{"formula": "monolayer W0.25Mo0.75Se2 stacked on monolayer ZrS2", "xc": "HSE06 with r²SCAN's spin-orbit shift", "calculated bandgap of ZrS2 [eV]": 1.981, "calculated bandgap of W0.25Mo0.75Se2 [eV]": 1.776}
{"formula": "monolayer W0.75Mo0.25Te2 stacked on monolayer SnS", "xc": "HSE06 with r²SCAN's spin-orbit shift", "calculated bandgap of SnS [eV]": 2.126, "calculated bandgap of W0.75Mo0.25Te2 [eV]": 1.223}
{"formula": "monolayer W0.75Mo0.25Se2 stacked on monolayer HfS2", "xc": "HSE06 with r²SCAN's spin-orbit shift", "calculated bandgap of HfS2 [eV]": 2.007, "calculated bandgap of W0.75Mo0.25Se2 [eV]": 1.741}
{"formula": "monolayer InSe stacked on monolayer PtSSe", "xc": "HSE06 with r²SCAN's spin-orbit shift", "calculated bandgap of PtSSe [eV]": 2.111, "calculated bandgap of InSe [eV]": 2.388}
{"formula": "monolayer MoTe2 stacked on monolayer In2Se3-tet", "xc": "HSE06 with r²SCAN's spin-orbit shift", "calculated bandgap of In2Se3-tet [eV]": 1.504, "calculated bandgap of MoTe2 [eV]": 1.367}
{"formula": "monolayer SiH stacked on monolayer MoSi2N4", "xc": "HSE06 with r²SCAN's spin-orbit shift", "calculated bandgap of MoSi2N4 [eV]": 2.396, "calculated bandgap of SiH [eV]": 2.907}
{"formula": "monolayer In2Se3-tet stacked on monolayer MoSe2", "xc": "HSE06 with r²SCAN's spin-orbit shift", "calculated bandgap of MoSe2 [eV]": 1.795, "calculated bandgap of In2Se3-tet [eV]": 1.504}
{"formula": "monolayer SiH stacked on monolayer antimonene", "xc": "HSE06 with r²SCAN's spin-orbit shift", "calculated bandgap of antimonene [eV]": 1.466, "calculated bandgap of SiH [eV]": 2.907}
{"formula": "monolayer ZrSSe stacked on monolayer WSe2", "xc": "HSE06 with r²SCAN's spin-orbit shift", "calculated bandgap of WSe2 [eV]": 1.720, "calculated bandgap of ZrSSe [eV]": 1.376}
{"formula": "monolayer GaS stacked on monolayer W0.25Mo0.75S2", "xc": "HSE06 with r²SCAN's spin-orbit shift", "calculated bandgap of W0.25Mo0.75S2 [eV]": 2.064, "calculated bandgap of GaS [eV]": 3.297}
{"formula": "monolayer MgAl2S4 stacked on monolayer HfNI", "xc": "HSE06 with r²SCAN's spin-orbit shift", "calculated bandgap of HfNI [eV]": 1.367, "calculated bandgap of MgAl2S4 [eV]": 3.018}
{"formula": "WS2 on SnSb2Te4", "xc": "HSE06 with r²SCAN's spin-orbit shift", "calculated bandgap of SnSb2Te4 [eV]": 0.585, "calculated bandgap of WS2 [eV]": 2.044}
{"formula": "SnSe2 on Mo0.25W0.75S2", "xc": "HSE06 with r²SCAN's spin-orbit shift", "calculated bandgap of Mo0.25W0.75S2 [eV]": 2.048, "calculated bandgap of SnSe2 [eV]": 1.452}
{"formula": "monolayer HfSSe stacked on monolayer WSe2", "xc": "HSE06 with r²SCAN's spin-orbit shift", "calculated bandgap of WSe2 [eV]": 1.720, "calculated bandgap of HfSSe [eV]": 1.411}
{"formula": "monolayer WSTe stacked on monolayer MoS2", "xc": "HSE06 with r²SCAN's spin-orbit shift", "calculated bandgap of MoS2 [eV]": 2.074, "calculated bandgap of WSTe [eV]": 1.649}
{"formula": "monolayer In2Se3-tet stacked on monolayer HfS2", "xc": "HSE06 with r²SCAN's spin-orbit shift", "calculated bandgap of HfS2 [eV]": 2.007, "calculated bandgap of In2Se3-tet [eV]": 1.504}
{"formula": "WSeTe on WSe2", "xc": "HSE06 with r²SCAN's spin-orbit shift", "calculated bandgap of WSe2 [eV]": 1.720, "calculated bandgap of WSeTe [eV]": 1.493}
{"formula": "monolayer GaTe stacked on monolayer HfNCl", "xc": "HSE06 with r²SCAN's spin-orbit shift", "calculated bandgap of HfNCl [eV]": 3.373, "calculated bandgap of GaTe [eV]": 2.105}
{"formula": "MgAl2Se4 on HfNI", "xc": "HSE06 with r²SCAN's spin-orbit shift", "calculated bandgap of HfNI [eV]": 1.367, "calculated bandgap of MgAl2Se4 [eV]": 2.101}
{"formula": "monolayer HfNBr stacked on monolayer MoS2", "xc": "HSE06 with r²SCAN's spin-orbit shift", "calculated bandgap of MoS2 [eV]": 2.074, "calculated bandgap of HfNBr [eV]": 2.972}
{"formula": "monolayer SnSe2 stacked on monolayer WTeSe", "xc": "HSE06 with r²SCAN's spin-orbit shift", "calculated bandgap of WTeSe [eV]": 1.493, "calculated bandgap of SnSe2 [eV]": 1.452}
{"formula": "monolayer WSeTe stacked on monolayer PtTe2", "xc": "HSE06 with r²SCAN's spin-orbit shift", "calculated bandgap of PtTe2 [eV]": 0.646, "calculated bandgap of WSeTe [eV]": 1.493}
{"formula": "WSi2N4 on Mo0.75W0.25Te2", "xc": "HSE06 with r²SCAN's spin-orbit shift", "calculated bandgap of Mo0.75W0.25Te2 [eV]": 1.328, "calculated bandgap of WSi2N4 [eV]": 2.730}
{"formula": "monolayer InSe stacked on monolayer MoSi2N4", "xc": "HSE06 with r²SCAN's spin-orbit shift", "calculated bandgap of MoSi2N4 [eV]": 2.396, "calculated bandgap of InSe [eV]": 2.388}